First-principles data

Within GGA-PBEsol, cubic Sb2Ti2O7 [Fd-3m] is found to have a formation energy of -2.19 eV per atom.

rhombohedral Sn3Ru4Si [R3] was studied in GGA-PBE (remark: doubtful: it includes the strain energy of another functional's geometry), where its formation energy equals -0.01 eV per atom.

FeIr2Ni4Ge [P4/mmm] was studied in GGA-PBE, where its formation energy equals -0.12 eV per atom.

cubic GaAlMn6C2 [Fm-3m] (ferromagnetically ordered) was studied in DFT-LDA (remark: doubtful: it includes the strain energy of another functional's geometry), where its formation energy equals -0.17 eV per atom.

Within GGA-PBE, Cu2AlGaO4 [P-3m1] is found to have a formation energy of -1.69 eV per atom.

trigonal Zr3Se4Te2 [P-3m1] was studied in PBE+D3(BJ), where its formation energy equals -1.19 eV per atom.

hexagonal HfSeTe [P-6m2] was studied in SevenNet-l3i5 (machine-learned potential) (remark: doubtful: it includes the strain energy of another functional's geometry), where its formation energy equals -0.96 eV per atom.

Within r²SCAN, trigonal Sn2CdTe3 [P-3m1] is found to have a formation energy of -0.31 eV per atom.

monoclinic Sn3TiS4Te4 [C2/m] was studied in GGA-PBEsol, where its formation energy equals -0.44 eV per atom.

Within SevenNet-0 (machine-learned potential), rhombohedral Hg3Ca2Ge [R-3m] is found to have a formation energy of -0.36 eV per atom.

Within GGA-PBE, cubic PtZrGe [P-43m] (remark: doubtful: it includes the strain energy of another functional's geometry) is found to have a formation energy of -0.58 eV per atom.

RhPtAl2 [P4/mmm] was studied in r²SCAN+rVV10 (remark: doubtful: it includes the strain energy of another functional's geometry), where its formation energy equals -1.07 eV per atom.

tetragonal In2CuPS2 [I-4m2] was studied in LAK (remark: doubtful: it includes the strain energy of another functional's geometry), where its formation energy equals -0.64 eV per atom.

Within r²SCAN, tetragonal CdRb2F2Cl2 [P4/mmm] (remark: doubtful: it includes the strain energy of another functional's geometry) is found to have a formation energy of -2.33 eV per atom.

trigonal CdSiCS [P3m1] was studied in GGA-PBEsol, where its formation energy equals 0.05 eV per atom.

Within GGA-PBEsol, trigonal Al3PAs2 [P3m1] is found to have a formation energy of -0.47 eV per atom.

Within vdW-DF-cx, rhombohedral CoPSe3 [R-3] (remark: doubtful: it includes the strain energy of another functional's geometry) is found to have a formation energy of -0.13 eV per atom.

monoclinic RuSnBa2O6 [C2/m] was studied in GGA-PBEsol (remark: doubtful: it includes the strain energy of another functional's geometry), where its formation energy equals -1.91 eV per atom.

Within MACE-MPA-0 (machine-learned potential), CuAl3 [I4/mmm] is found to have a formation energy of -0.02 eV per atom.

Within PET-OMat-S (machine-learned potential), Ta6C5 [C2/m] is found to have a formation energy of -0.68 eV per atom.

hexagonal AlInSc2O6 [P-6m2] was studied in GGA-PBEsol, where its formation energy equals -2.88 eV per atom.

In experiments on RuSi (phase not stated), the formation enthalpy is -84.5 kJ/mol (298 K). Within GGA-PBEsol, cubic ruthenium monosilicide [F-43m] is found to have a formation energy of 0.37 eV per atom.

Within GGA-PBEsol, monoclinic AuIn2Sb3 [Cm] (P1-ordered) is found to have a formation energy of 0.05 eV per atom.

BaSrZr2O6 [Fm-3m] was studied in rSCAN (remark: doubtful: it includes the strain energy of another functional's geometry), where its formation energy equals -3.62 eV per atom.